* pristine Ru(0001), bis(ethylcyclopentadienyl)ruthenium adsorbed on a full inhibitor layer of 1,3-dimethylimidazol-2-ylidene (bound by IMe → C5H7N2* + ½ H2; 3.8 per nm²), A = 1.57 nm² per cell: transition-state theory on r²SCAN+rVV10 (remark: not checked against measurements; with estimated vibrations) Arrhenius activation energy of molecular desorption at 250 °C 0.63 eV, log10 of the pre-exponential for desorption of the adsorbed molecule without reaction, in s⁻¹, at 250 °C 18.2, base-10 logarithm of the rate constant for desorption of the intact molecule in s⁻¹ at 150 °C 10.7, base-10 logarithm of the rate constant for desorption of the intact molecule in s⁻¹ at 250 °C 12.2
* Rh in Fm-3m, Zr on Rh's site next to a vacancy of Rh, in the lowest form on its migration path: PBEsol (remark: this method missed its lab check) relaxation volume 1.0 Å³
* gas-phase ligand-exchange reaction RhCl3 + Al(C2H5)3 → Rh(C2H5)Cl2 + Al(C2H5)2Cl: ωB97X-D3(BJ) (remark: a ground state's spin is unsure) entropy change of the reaction at 298 K and 1 bar -5.3 J/(mol K), ZPE contribution to the enthalpy of reaction 4.3 kJ mol⁻¹
* amorphous SiO2 (4.1 OH/nm²), etch step (*O)3SiF + H2O(g) → (*O)2SiF(OH) + *OH (H2O breaking the Si-O back bond), one Si at the site coordinated before the step to F at 1.58 Å and O at 1.60, 1.61 and 1.64 Å, 1.45 nm² simulation cell: r²SCAN+rVV10 (remark: one patch of a glass that a learned potential made; one site of one small amorphous model; the reference surface relaxed to a lower form; the surface is metastable, as it has a lower form) QTAIM charge of the reacting Si atom in the transition state 3.35 e, QTAIM charge of the reacting H atom in the transition state 0.66 e
* Ag(111) with 0.9 Br per nm² on its terrace, etch step *AgBr + *Br → AgBr2(g) (the Ag is an adatom, and takes Br from the terrace), 1.15 nm² cell: r²SCAN+rVV10 (remark: not checked against measurements) activation barrier 0.05 eV, transition-state energy relative to the adsorbed products 0.07 eV
* amorphous oxide with a metal composition of In:Ga:Zn = 2:1:2, O atom (bonded to 2 In, 1 Ga and 1 Zn; 3.52 Å from the defect) at an O vacancy holding one H (charge +1; as H on metal; the missing O was bonded to 2 In and 2 Zn; nearest metals In at 2.1 Å, In at 2.3 Å, Zn at 2.5 Å, Zn at 3.1 Å and In at 3.7 Å): LAK on r²SCAN geometries (remark: such values missed their lab check; a learned potential made the glass) C_Q (e²qQ/h) of ¹⁷O 0.79 MHz
* gas-phase dissociative ionization e⁻ + SiH2(NHMe2) → SiH(NHMe2) + H⁺ + 2 e⁻: PBE0-D3(BJ)//ωB97X-D3(BJ) (remark: not checked against measurements) reaction threshold energy from thermochemistry at 0 K 16.81 eV
* pristine (001) facet of m-HfO2, surface Hf atom (bonded to 4 O, and to O of the adsorbate; 0.8 Å below the adsorbate-free surface's top heavy atom) beside reacted MeOH (split into CH3O (on Hf) and H (on O)), adsorbed at a surface density of 0.95 × 10¹⁴ per cm²: r²SCAN+rVV10 (remark: the surface is metastable, as it has a lower form; other products may be lower) shortest Hf–O bond 1.93 Å, longest Hf–O bond 2.25 Å, d(Hf–O_ads) 1.95 Å
* Ruddlesden-Popper Ca2HfO4, stress-free, space group Pbca, the ideal Ruddlesden-Popper cell's axes a ≤ b, single domain at 0 K and fixed strain: r²SCAN+rVV10 with PBEsol's Born charges and ε∞ (remark: not checked against measurements) relative permittivity ε_r in the b direction from the D–E chord between ±1 MV/cm 19.2, P_ind along b at 1 MV/cm 1.61 μC/cm², energy storage density at 1 MV/cm along b 0.80 J/cm³
* CH3CH2CHC adsorbed on the Al/Ni-terminated NiAl(110) surface: r²SCAN+rVV10//rev-vdW-DF2 (remark: the same calculation in rev-vdW-DF2 missed its lab check) E_form using CH4 gas and H2 gas as references 3.98 eV
* the gas-phase dissociative electron attachment e⁻ + RhMe(CO)3 → RhMe(CO)2⁻ + CO: PBE0-D3(BJ)//ωB97X-D3(BJ) (remark: not checked against measurements) reaction threshold energy from thermochemistry at 0 K 0.20 eV
* CH3CH2CH3 adspecies on the Si termination of C54 TiSi2(111): detailed balance with unit sticking on rev-vdW-DF2 (remark: this method missed its lab check on binding energies) log10(k_d/s⁻¹) for desorption at 200 °C 12.3, log10(k_d/s⁻¹) for desorption at 300 °C 12.6, log10(k_d/s⁻¹) for desorption at 400 °C 12.9